Computed values

compound; symmetry; system; functional; γ_surf [J m⁻²]
C9H8MnO6; P21; (001) surface, ending in 2 H (out of C2H3) over 2 C (out of C2H), CH, C, H (out of C2H), C2H (out of C2H3) and CHO; r2SCAN+rVV10; 0.16
(110) Hf2CuSi4 surface; Cmcm, No. 63; terminated by Hf over Si, Si and Cu; r²SCAN; 2.07